Computed values

PET-MAD-S 1.6 (machine-learned potential) gives rocksalt CdO (under biaxial strain of +2% in the (001) plane) a strain-induced change in total energy of 6.511 meV per atom and an average in-plane normal stress (+ tensile, − compressive) of 3.799 GPa.
PBEsol predicts that Cu3InSn3Bi (space group Pmm2) (remark: doubtful: the k-mesh, or the interpolation on it, may be too coarse) has a density of states within about 0.2 eV of the Fermi energy of 0.365 states/eV per atom.